First-principles data

With r2SCAN ΔSCF, we obtain for the B–H complex (B_Si–H_i) in beta-silicon nitride (charge 0, atom: N with 3 Si at 1.75 Å, 2.0 Å from the defect) (remark: such values missed their lab check) a N 1s core-level shift relative to the same site in the perfect crystal of 0.18 eV, a N 1s BE shift referenced to the mean over N sites in the pristine host of -0.12 eV, an initial-state contribution to the N 1s core-level shift relative to the same site in the perfect crystal of 0.27 eV and a final-state contribution to the N 1s core-level shift relative to the same site in the perfect crystal of -0.09 eV.
Calculations on tetragonal (P42/nmc) ZrO2 with N on 3.12% of the anion sites and F on 3.12% of the anion sites (Zr32O60N2F2 supercell, zero stress) with HSE06 (remark: not checked against measurements) yield a mean high-frequency relative permittivity of 4.75.
With r2SCAN ΔSCF on r2SCAN+rVV10 geometries, we obtain for a C atom (bonded to H and 2 O, and to N of the surface) of intact adsorbed HCOOH on distorted cubic TaN(100) without adsorbates (0.65 nm⁻² coverage) (remark: its lab check passed, but had no case like this; the thin slab distorts; the surface is metastable, as it has a lower form; the slab is probably too thin, so it may be 0.4 eV off; at best metastable, as a reacted form is lower) a C 1s binding energy (referenced to the Fermi level, calibrated to one measured line) of 288.78 eV.
Calculations on the reaction SiCl3N(CH3)2* → N(CH3)2* + SiCl3* on Si-terminated TaSi2(10-12) with RPBE//rev-vdW-DF2 (remark: not checked against measurements) yield an energy change of the surface reaction, each species adsorbed on its own of -0.55 eV.
With ωB97M-V/SMD//B3LYP-D4, we obtain for the aqueous-phase reaction between HF and Zr(OH)3(OZr(OH)3) producing ZrF(OH)3 and Zr(OH)4 (pure water as a continuum only, non-dissociated solutes at 1 mol/L) (remark: checked against only a few measurements; the continuum hydrates HF too weakly) a free-energy change ΔG from reactants to products at 25 °C of -51.7 kJ mol⁻¹ and an Eel(products) − Eel(reactants) of -27.8 kJ mol⁻¹.
With RPBE//rev-vdW-DF2, we obtain for HCOO adsorbed on Mo(110) precovered with 1.7 PhEt per nm² (1.75 nm² cell, PhEt: ethylbenzene) (remark: the same calculation in rev-vdW-DF2 missed its lab check on clean surfaces; the search may have missed a lower arrangement of the layer) a formation energy w.r.t. H2O(g) + CH4(g) + H2(g) of 1.09 eV.
Calculations on the reaction Ti(N(CH3)2)2(C2H5)Cl* → Ti(N(CH3)2)2(C2H4)Cl* + H* on Al-terminated Al3Ti(110) with r2SCAN+rVV10//rev-vdW-DF2 (remark: this method puts whole depositions too far uphill) yield an energy change of the surface reaction, each species adsorbed on its own of 0.50 eV.
With PBEsol ΔSCF on r2SCAN+rVV10 geometries, we obtain for an F atom (bonded to Zr of the surface; accepting an H bond from O) of reacted HF (split into F (on Zr) and H (on O)) on surface-hydroxylated m-ZrO2(-111) (4.5 OH_br/nm²) (0.75 nm⁻² coverage) (remark: not checked against measurements; other products may be lower) a chemical shift ΔEb of the fluorine 1s binding energy relative to fluorine bonded to hydrogen in HF vapour of -5.43 eV.
Calculations on an O atom (neighbours Ga at 1.89 Å (which has 4 O), Zn at 1.99 Å (4 O), Zn at 2.12 Å (4 O), In at 2.25 Å (4 O); 5.79 Å from the defect) at an O vacancy holding one H (charge 0; as H on metal; the missing O was bonded to 2 In and 1 Ga; nearest metals Ga at 2.1 Å, Ga at 2.3 Å, In at 2.5 Å, In at 2.7 Å and In at 3.4 Å) in amorphous InGaZnO4 (a-InGaZnO4) with LAK on r2SCAN geometries (remark: not checked against measurements; a learned potential made the glass; it may ionize in a larger cell; this form is never the stable one in HSE06) yield a ¹⁷O Fermi contact term of -150 MHz, a principal ¹⁷O HFCC (smallest in magnitude) of -139 MHz, a ¹⁷O hyperfine tensor eigenvalue of second-largest magnitude of -139 MHz and a largest-magnitude ¹⁷O A-tensor principal component of -170 MHz.
Calculations on a F atom occupying an O lattice site (FO) in ferroelectric orthorhombic hafnium oxide (lowest formation energy configuration for each q) with HSE06 (remark: not checked against measurements) yield a relaxation volume of the defect with charge -1, electron chemical potential at the VBM of 4.5 Å³, a defect relaxation volume in charge state -1 at EF = E_CBM of 3.1 Å³, a rate of change of the formation energy with equibiaxial tensile strain in (001), charge -1, Fermi level at the top of the valence band of 8 meV/% and a slope of defect formation energy vs. tensile strain, uniaxial stress along [100], charge -1, Fermi level at the valence band edge of 19 meV/%.
With ωB97X-D3(BJ), we obtain for gaseous WCl5(OEt)⁻ (doublet, anion of: pentachloro(ethoxo)tungsten) a length of the shortest bond between central W and ligand Cl of 2.328 Å, a longest W(center)–Cl(ligand) distance of 2.388 Å, a R_W–O of 1.822 Å, a θ_min(Cl–W–Cl) of 87 °, a largest Cl–W–Cl bond angle of 179 ° and a narrowest Cl–W–O angle of 86 °.
With PBE0-D3(BJ)/SMD//B3LYP-D4 with no outer waters, we obtain for the aqueous conversion of [Y(HO2)2(OH)(H2O)3] (distorted dodecahedral, singlet, ligand bound by 2 O and 2 OH, protonated at coordinated O ×2) to [Y(HO2)2(OH)(H2O)4] (dodecahedral, singlet, ligand bound by 2 O and 1 OH, protonated at O and coordinated O) (balanced by liquid water; ligand, in any protonation state: peroxide) (remark: not checked against measurements) a standard Gibbs energy difference (products − reactants) at 25 °C of 17.2 kJ mol⁻¹.
With CCSD(T)//ωB97X-D3(BJ), we obtain for the gas-phase dissociative ionization e⁻ + GaBr3(CO) → GaBr3 + CO⁺ + 2 e⁻ (remark: not checked against measurements) a thermochemical onset at 0 K of 14.25 eV.
With rev-vdW-DF2, we obtain for the conversion of adsorbed TaBr5 and adsorbed AlCl2 into adsorbed TaBr4 and adsorbed AlBrCl2 on Al-terminated Al3Ta(110) (remark: further bonds break past the saddle) a Ta–Br distance in the transition state, breaking bond of 3.09 Å, a bromine-aluminum distance in the activated complex (bond being formed) of 3.09 Å, an imaginary frequency of the transition state (magnitude, rigid slab) of 58 cm⁻¹, a total net Bader charge of the adsorbed species in the TS geometry of -2.71 e and a ZPE correction to the forward barrier of -0.01 eV.
With HSE06 ΔSCF on r2SCAN geometries, we obtain for a P atom occupying a Zn lattice site (PZn) in wurtzite zinc oxide (P6_3mc) (charge +3, atom: Zn with 4 O at 1.92 to 2.26 Å, 3.3 Å from the defect) (remark: such values missed their lab check, which had only other elements) a Zn 2p XPS chemical shift relative to the defect-free host of 1.66 eV.
With HISS + transition-state theory with r2SCAN prefactors, we obtain for V_O in amorphous In-Ga-Zn-O (In:Ga:Zn = 1:3:2 at. ratio) (mean of the values at the individual sites) (remark: a learned potential made the glass; not checked against measurements) an order of magnitude (log10) of the per-second rate of the vacancy's lowest-barrier move at 100 °C, charge state +2 of 3.4, an order of magnitude (log10) of the per-second rate of the vacancy's lowest-barrier move at 250 °C, charge state +2 of 6.2 and an order of magnitude (log10) of the per-second rate of the vacancy's lowest-barrier move at 400 °C, charge state +2 of 7.7.